Simulation summary

Formula & Space group & Method & Result \\
\hline
tetragonal La2Ni3SnGe4 & P-4m2 & DFT-r2SCAN & imaginary part of the interband dielectric function at 0.5 eV 52; imaginary part of the interband dielectric function at 0.75 eV 36; imaginary part of the interband dielectric function at 1 eV 28; imaginary part of the interband dielectric function at 1.25 eV 28; imaginary part of the interband dielectric function at 1.5 eV 22; imaginary part of the interband dielectric function at 2 eV 20 \\
Ti8In2C3N3 & P-3m1 & DFT-r2SCAN & imaginary part of the interband dielectric function at 3 eV 13; imaginary part of the interband dielectric function at 5 eV 9.5 \\
Sc2Pt5Au & Pbam & DFT-r2SCAN & imaginary part of the interband dielectric function at 3 eV 21; imaginary part of the interband dielectric function at 5 eV 8.2 \\
monoclinic Mg8RhGe2 & C2/m & DFT-r2SCAN & imaginary part of the interband dielectric function at 3 eV 19; imaginary part of the interband dielectric function at 5 eV 4.3 \\
hexagonal Ni5CuZn3 & P-62m & DFT-r2SCAN & imaginary part of the interband dielectric function at 3 eV 9.5; imaginary part of the interband dielectric function at 5 eV 8.3 \\
monoclinic NaPbTi2O6 & C2/c & DFT-r2SCAN & imaginary part of the interband dielectric function at 0.5 eV 1.8; imaginary part of the interband dielectric function at 0.75 eV 2.5; imaginary part of the interband dielectric function at 1 eV 0.03; imaginary part of the interband dielectric function at 1.25 eV 0.00; imaginary part of the interband dielectric function at 1.5 eV 0.00; imaginary part of the interband dielectric function at 2 eV 0.00 \\
orthorhombic SrAuIn4 & Cmcm & DFT-r2SCAN & imaginary part of the interband dielectric function at 0.5 eV 100; imaginary part of the interband dielectric function at 0.75 eV 68; imaginary part of the interband dielectric function at 1 eV 53; imaginary part of the interband dielectric function at 1.25 eV 44; imaginary part of the interband dielectric function at 1.5 eV 37; imaginary part of the interband dielectric function at 2 eV 21 \\
hexagonal ScMg3Zr3 & P6_3/m & DFT-r2SCAN & imaginary part of the interband dielectric function at 3 eV 15; imaginary part of the interband dielectric function at 5 eV 4.3 \\
orthorhombic YBi3 & Pmm2 & r2SCAN+rVV10 & imaginary part of the interband dielectric function at 0.5 eV 31; imaginary part of the interband dielectric function at 0.75 eV 40; imaginary part of the interband dielectric function at 1 eV 44; imaginary part of the interband dielectric function at 1.25 eV 41; imaginary part of the interband dielectric function at 1.5 eV 33; imaginary part of the interband dielectric function at 2 eV 29 \\
monoclinic Ca2Mg3Cu2Ga & Cm & DFT-r2SCAN & imaginary part of the interband dielectric function at 3 eV 7.2; imaginary part of the interband dielectric function at 5 eV 3.1 \\
NiPdCuGa & I-4m2 & DFT-r2SCAN & imaginary part of the interband dielectric function at 3 eV 9.7; imaginary part of the interband dielectric function at 5 eV 6.2 \\
AgTiS2 & P63/mmc & DFT-r2SCAN & imaginary part of the interband dielectric function at 0.5 eV 5.6; imaginary part of the interband dielectric function at 0.75 eV 13; imaginary part of the interband dielectric function at 1 eV 12; imaginary part of the interband dielectric function at 1.25 eV 7.6; imaginary part of the interband dielectric function at 1.5 eV 8.5; imaginary part of the interband dielectric function at 2 eV 6.9 \\
cubic Mn2NiSi & F-43m & DFT-r2SCAN & imaginary part of the interband dielectric function at 3 eV 15; imaginary part of the interband dielectric function at 5 eV 11 \\
MoRuB & Pnma & DFT-r2SCAN & imaginary part of the interband dielectric function at 3 eV 31; imaginary part of the interband dielectric function at 5 eV 12 \\
tetragonal BaMg8Zn4 & I4/mmm & DFT-r2SCAN & imaginary part of the interband dielectric function at 3 eV 7.5; imaginary part of the interband dielectric function at 5 eV 1.8 \\
tetragonal MoPt9Cu2 & P4/mmm & DFT-r2SCAN & imaginary part of the interband dielectric function at 3 eV 16; imaginary part of the interband dielectric function at 5 eV 5.6 \\
cubic LaRuGa3 & Pm-3m & DFT-r2SCAN & imaginary part of the interband dielectric function at 3 eV 14; imaginary part of the interband dielectric function at 5 eV 12 \\
orthorhombic Mo3Cr & Cmmm & DFT-r2SCAN & imaginary part of the interband dielectric function at 0.5 eV 66; imaginary part of the interband dielectric function at 0.75 eV 56; imaginary part of the interband dielectric function at 1 eV 68; imaginary part of the interband dielectric function at 1.25 eV 59; imaginary part of the interband dielectric function at 1.5 eV 43; imaginary part of the interband dielectric function at 2 eV 30 \\
orthorhombic Cu2Au6Al & Fmmm & DFT-r2SCAN & imaginary part of the interband dielectric function at 3 eV 8.4; imaginary part of the interband dielectric function at 5 eV 5.6 \\
tetragonal TcRh6Sn & P4/mmm & DFT-r2SCAN & imaginary part of the interband dielectric function at 0.5 eV 82; imaginary part of the interband dielectric function at 0.75 eV 77; imaginary part of the interband dielectric function at 1 eV 80; imaginary part of the interband dielectric function at 1.25 eV 72; imaginary part of the interband dielectric function at 1.5 eV 70; imaginary part of the interband dielectric function at 2 eV 43 \\
tetragonal La2MgPd4Sn3 & P-4m2 & DFT-r2SCAN & imaginary part of the interband dielectric function at 0.5 eV 97; imaginary part of the interband dielectric function at 0.75 eV 41; imaginary part of the interband dielectric function at 1 eV 23; imaginary part of the interband dielectric function at 1.25 eV 18; imaginary part of the interband dielectric function at 1.5 eV 14; imaginary part of the interband dielectric function at 2 eV 13 \\
rhombohedral ordered ScGa0.25Al0.75 & R-3m & DFT-r2SCAN & imaginary part of the interband dielectric function at 3 eV 15; imaginary part of the interband dielectric function at 5 eV 6.1 \\
monoclinic Au5Zn2Ga2 & C2/m & DFT-r2SCAN & imaginary part of the interband dielectric function at 0.5 eV 123; imaginary part of the interband dielectric function at 0.75 eV 68; imaginary part of the interband dielectric function at 1 eV 42; imaginary part of the interband dielectric function at 1.25 eV 30; imaginary part of the interband dielectric function at 1.5 eV 22; imaginary part of the interband dielectric function at 2 eV 18 \\
orthorhombic YAgTe2 & Amm2 & r2SCAN+rVV10 & imaginary part of the interband dielectric function at 3 eV 6.7; imaginary part of the interband dielectric function at 5 eV 11 \\
LaPd2AsP & P4/nmm & DFT-r2SCAN & imaginary part of the interband dielectric function at 0.5 eV 71; imaginary part of the interband dielectric function at 0.75 eV 54; imaginary part of the interband dielectric function at 1 eV 24; imaginary part of the interband dielectric function at 1.25 eV 18; imaginary part of the interband dielectric function at 1.5 eV 14; imaginary part of the interband dielectric function at 2 eV 11 \\
tetragonal Ir2PdZn4 & I4/mmm & DFT-r2SCAN & imaginary part of the interband dielectric function at 3 eV 12; imaginary part of the interband dielectric function at 5 eV 5.5 \\
tetragonal Rh2Zn2B & P4/mbm & DFT-r2SCAN & imaginary part of the interband dielectric function at 0.5 eV 12; imaginary part of the interband dielectric function at 0.75 eV 9.0; imaginary part of the interband dielectric function at 1 eV 10; imaginary part of the interband dielectric function at 1.25 eV 16; imaginary part of the interband dielectric function at 1.5 eV 13; imaginary part of the interband dielectric function at 2 eV 13 \\
tetragonal MgTiPt2 & P4/mmm & DFT-r2SCAN & imaginary part of the interband dielectric function at 3 eV 13; imaginary part of the interband dielectric function at 5 eV 10 \\
Pd3Zn2Al & Cmmm & DFT-r2SCAN & imaginary part of the interband dielectric function at 3 eV 6.2; imaginary part of the interband dielectric function at 5 eV 7.3 \\
cubic Ba2MgSbO6 & Fm-3m & DFT-r2SCAN & imaginary part of the interband dielectric function at 3 eV 0.00; imaginary part of the interband dielectric function at 5 eV 0.55 \\
BaCu2Al9 & I41/amd & DFT-r2SCAN & imaginary part of the interband dielectric function at 0.5 eV 189; imaginary part of the interband dielectric function at 0.75 eV 118; imaginary part of the interband dielectric function at 1 eV 84; imaginary part of the interband dielectric function at 1.25 eV 58; imaginary part of the interband dielectric function at 1.5 eV 44; imaginary part of the interband dielectric function at 2 eV 24 \\
Ta4Zn5 & I4/mmm & DFT-r2SCAN & imaginary part of the interband dielectric function at 3 eV 16; imaginary part of the interband dielectric function at 5 eV 12 \\